First-principles data

TiMo7 (P4/mmm), (101) surface by DFT (r2SCAN) => surface energy per unit area 3.2 J/m²
trigonal TiTaN (P3m1), (0001) facet by DFT (r2SCAN) => surface energy per unit area 3.0 J/m²
Zn15SnGe16As8P24 (P1), (1-10) surface by DFT (r2SCAN) (remark: may be polar) => surface energy per unit area 0.8 J/m²
BiTiRuO6 (P312), (0001) surface by DFT (r2SCAN) (remark: may be polar) => surface energy per unit area 1.1 J/m²
Sc3AsTe3 (I4132), (100) surface by r2SCAN+rVV10 => surface energy per unit area 0.6 J/m²
tetragonal LaMg2Si2 (P4/mmm), (112) facet by DFT (r2SCAN) => surface energy per unit area 1.1 J/m²
Sr4Al2O6(O2) (P21/c), (001) surface by DFT (r2SCAN) => surface energy per unit area 0.5 J/m²
tetragonal SrSeO4 (I41/a), (114) facet by DFT (r2SCAN) => surface energy per unit area 0.6 J/m²